Calculated properties

* In<sub>4</sub>Sb<sub>3</sub>P (Cm, No. 8), +1% uniaxial strain along [001]: r²SCAN volume 32.9 Å³ per atom
* MnLaAsO<sub>6</sub> (P312, No. 149): PET-OMat-S (machine-learned potential) lowest optical phonon at the zone centre (negative if imaginary) 107.8 cm⁻¹
* AlSe (Pnnm, No. 58): r²SCAN (remark: without LO-TO splitting) highest zone-center phonon frequency 440 cm⁻¹
* GdScO2 (R-3m), on the lattice of LuScO2: MS-B86bl largest spin moment on one atom 6.803 μB
* Zn<sub>2</sub>MnBa<sub>2</sub>As<sub>2</sub>O<sub>2</sub> (I4/mmm, No. 139), +1% biaxial strain in the (001) plane, other dimensions held: r²SCAN mean distance to the nearest neighbour 2.475 Å, shortest distance from Mn to its first shell of neighbours 2.132 Å, longest distance from Mn to its first shell of neighbours 2.132 Å
* ZnHg<sub>2</sub>Mg<sub>2</sub>Te<sub>5</sub> (R3m, No. 160): DD-r2SCANH calculated band gap 1.27 eV
* NiZr<sub>3</sub>O (Cmcm, No. 63): r²SCAN density of states within about 0.4 eV of the Fermi level 0.664 states/eV per atom
* AlCdIrTi (F-43m, No. 216): GGA-PBEsol volume 15.5 Å³ per atom
* Lu<sub>2</sub>Ge<sub>2</sub>O<sub>7</sub> (Fd-3m, No. 227), on the lattice of Lu2Si2O7: HSE calculated smallest direct gap 6.831 eV
* Hg<sub>4</sub>S<sub>2</sub>SeTe (I-42m, No. 121): MACE-MPA-0 (machine-learned potential) volume 30.5 Å³ per atom
* η-AuSn4 (Ccce), +1.6% uniaxial strain along [100]: PET-OMAD-S (machine-learned potential) (remark: without LO-TO splitting) highest zone-center phonon frequency 138 cm⁻¹
* SrAuSn (P63/mmc), on the lattice of BaAuSn: r²SCAN resistivity times mean free path, ρλ (along c) 53.56 10⁻¹⁶ Ω m²